Simulation summary

Q: What does PBEsol give for Sr2SnBi2 [Immm, orthorhombic]?
A: The mean atomic volume is 33.6 Å³ per atom.